When Cs<sub>2</sub>CaPuO<sub>6</sub> in Fm-3m is calculated with r2SCAN, the O NQR frequency ν<sub>NQR</sub> (highest line) is 1.04 MHz.

We ran r2SCAN on Ra2ZrTiO6 in Fm-3m and found that its O NQR frequency ν<sub>NQR</sub> (highest line) is 0.342 MHz.

We ran r²SCAN+U on YCu<sub>3</sub>Ni<sub>4</sub>O<sub>12</sub> in Im-3 and found that its O NQR frequency ν<sub>NQR</sub> (highest line) is 2.51 MHz.

When Cs<sub>2</sub>PbCdBr<sub>6</sub> in Fm-3m is calculated with r²SCAN+rVV10, the Br NQR frequency ν<sub>NQR</sub> (highest line) is 85.4 MHz.